First-principles data

## ordered In0.5Ga0.5Se, 2D sheet, bilayer, 180° twist, Se above a hollow site
r2SCAN+rVV10 results
remark: doubtful
ionization energy: 6.04 eV

## WSSe, 2D sheet, 2L, θ = 180°, S atop W
PBE+D3(BJ) results
remark: doubtful
ionization energy: 4.31 eV